DFT results

At the v2-sregTM level, ε-Ti₂N [P4₂/mnm] shows a density of states within about 0.4 eV of the Fermi level of 0.496 states/eV per atom.
According to hybrid DFT (HSE06), a (112̄0)-oriented surface of Ti₂AlC [R3m] (4.5 Å film) (remark: doubtful: it includes the strain energy of another functional's geometry) has a surface energy of 2.65 J/m².
According to BEEF-vdW, Mg₂WRh₃ [P4/mmm] has a density of states within about 0.4 eV of the Fermi level of 0.662 states/eV per atom.
At the DFT (PBEsol) level, the neutral point defect Ga_As (site 3 of 5) in In₂Ga₄As₅Sb [Pm] (48-atom cell, from the pure elements) (remark: doubtful) shows a formation energy of 1.48 eV.
According to hybrid DFT (HSE06), the (11-20) surface of Ti2Au2C [R-3m] (10.6 Å film) (remark: doubtful: it includes the strain energy of another functional's geometry) has a surface energy of 1.97 J/m².
According to mBEEF, Tl₂CSe₂S [Cc] has a hole mass (harmonic mean over directions) of 1.355 m_e.
According to MS0, the point defect In_Al (next to 1 Au and 3 Ge) in CaAuAl₄Ge₂ [R3̄m] (1 in 16) has a density of states within about 0.4 eV of the Fermi level of 0.187 states/eV per atom.
According to EAM (force field), Ta₄Ag₇PdCu₄ [I4mm] (remark: doubtful: it relaxed to a cell whose proportions differ from the given one's by over 8%) has a volume of 16.0 Å³ per atom.